Calculated properties

elementary step HCOOH* → COOH* + H* on EtCp-covered Ru(0001) (1.3 EtCp nm⁻²), 1.59 nm² surface supercell
functional: rev-vdW-DF2
remark: this method missed its lab check on clean surfaces' barriers; the clean surface's cell may differ in width
ΔE_TS relative to the clean surface (gas-phase reference for both): 0.01 eV

α-quartz SiO2 (P3221), P on Si's site next to interstitial H, charge +1, spin 1/2, about C1 symmetry, nucleus: O with 2 Si at 1.61 to 1.63 Å, 2.85 Å from the atom with the most spin
functional: HSE06
remark: this charge is never the stable one
atomic p spin population ρ_p (PAW sphere): 0.008 electrons

underdense amorphous InGaZnO4 of density 5.53 g/cm³, O atom (bonded to 3 In and 1 Zn; 3.80 Å from the defect) at an O vacancy holding one H (charge -1; as H on metal; the missing O was bonded to 4 In; nearest metals In at 1.9 Å, In at 2.0 Å, In at 2.5 Å, In at 2.7 Å and Ga at 3.6 Å)
functional: LAK on r2SCAN geometries
remark: such values missed their lab check; a learned potential made the glass; metals trap two of the electrons, and in HSE06 such forms are almost never as stable as charge +1; includes a lasting rearrangement of the glass
C_Q(¹⁷O): -1.30 MHz

Si(100) 2×1 with both atoms of every dimer bearing one H, etch step (*Ge)(*Si)(*SiH)SiH + HCl(g) → (*Ge)(*SiH)SiHCl + *SiH (HCl breaking the Si-Si back bond; Ge in place of one of the site's Si neighbours), surface unit cell of 1.18 nm²
functional: ωB97M-V//r2SCAN+rVV10
remark: not checked against measurements; other bonds change too
ΔE from the separated reactants to the product: -0.31 eV